## TaWMo4 (Cmmm, orthorhombic)
DFT (LDA) results
mean density of states in a window of roughly ±0.2 eV centred on EF: 0.501 states/eV per atom

## W2IrRh (P4/mmm, tetragonal)
DFT-HSE06 results
mean density of states in a window of roughly ±0.2 eV centred on EF: 0.320 states/eV per atom
mean magnitude of the group velocity on the Fermi surface: 9.611 10⁵ m/s
shear modulus (VRH average): 202.5 GPa
modulus of elasticity (Hill average): 509.9 GPa
c11: 746.9 GPa
c12: 90.29 GPa